r2SCAN on r2SCAN+rVV10 geometries gives a C atom (bonded to 3 H and C) of intact adsorbed EtSH on clean Ru(0001) (coverage 0.99 per nm²) (remark: at best metastable, as a reacted form is lower) a Bader charge on C in the ground state of 0.03 e, a Bader charge on C in the core-hole state, including the charge of the hole of -1.13 e and a number of electrons gained by the adsorbate on core-hole formation from Bader analysis, which overestimates the charge transfer of 0.49.
r2SCAN on r2SCAN+rVV10 geometries predicts that a C atom (bonded to 3 H and C; one of 4 alike) of gaseous tetraethoxysilane (Si(OEt)4) (isolated molecule) has a Bader charge on C in the ground state of -0.02 e and a Bader charge on C in the core-hole state, including the charge of the hole of -1.10 e.
r2SCAN on r2SCAN+rVV10 geometries predicts that a C atom (in C5H7O2; bonded to O and 2 C; one of 2 alike) of reacted acetylacetone (enol) (split into C5H7O2 (on Al) and H (on O)) on bare α-Al₂O₃ (0001) substrate (coverage 0.73 per nm²) (remark: other products may be lower) has a Bader charge on C in the ground state of 0.70 e and a range of initial-state C 1s core-level shifts among like atoms (max − min) of 0.10 eV.
r2SCAN on r2SCAN+rVV10 geometries predicts that a C atom (bonded to 3 H and N; one of 4 alike) of intact adsorbed SiMe2(NMe2)2 on bare TiN(100) (coverage 0.86 per nm²) has a Bader charge on C in the ground state of 0.28 e and a range of initial-state C 1s core-level shifts among like atoms (max − min) of 0.09 eV.
r2SCAN on r2SCAN+rVV10 geometries gives a C atom (bonded to 3 H and C; C-C 1.53 Å; the 2nd highest in binding energy of 3 such; one of 3 alike) of gaseous N,N'-di-tert-butylacetamidine (HtBu-amd) (isolated molecule) a Bader charge on C in the ground state of -0.02 e, a Bader charge on C in the core-hole state, including the charge of the hole of -1.11 e and a range of initial-state C 1s core-level shifts among like atoms (max − min) of 0.25 eV.
r2SCAN on r2SCAN+rVV10 geometries gives a surface C atom (bonded to H and 3 C; level with the surface's top heavy atom; one of 16 alike) of diamond(100)-(2×1), with one H on each dimer atom a Bader charge on C in the ground state of -0.01 e and a Bader charge on C in the core-hole state, including the charge of the hole of -0.98 e.
r2SCAN on r2SCAN+rVV10 geometries predicts that a C atom (in C8H25N4Sn; bonded to 3 H and N; one of 8 alike) of reacted Sn(NMe2)4 (turned into C8H25N4Sn (with H from the slab, on Hf and O)) on (1̄11)-oriented monoclinic HfO₂ after surface hydroxylation (2.3 × 10¹⁴ terminal and 2.3 × 10¹⁴ bridging OH groups/cm²) (coverage 0.76 per nm²) (remark: other products may be lower) has a Bader charge on C in the ground state of 0.29 e, a Bader charge on C in the core-hole state, including the charge of the hole of -0.79 e, a number of electrons gained by the adsorbate on core-hole formation from Bader analysis, which overestimates the charge transfer of 0.15 and a range of initial-state C 1s core-level shifts among like atoms (max − min) of 0.78 eV.
r2SCAN on r2SCAN+rVV10 geometries predicts that a C atom (in a molecule with no bond to the surface; bonded to 2 H, C and Ru; one of 2 alike) of intact adsorbed (2,4-dimethylpentadienyl)(ethylcyclopentadienyl)ruthenium on OH-terminated α-cristobalite SiO₂(101) bearing 4.9 single Si–OH groups per square nanometer (coverage 0.61 per nm²) has a Bader charge on C in the ground state of -0.09 e, a Bader charge on C in the core-hole state, including the charge of the hole of -1.15 e, a number of electrons gained by the adsorbate on core-hole formation from Bader analysis, which overestimates the charge transfer of 0.06 and a range of initial-state C 1s core-level shifts among like atoms (max − min) of 0.14 eV.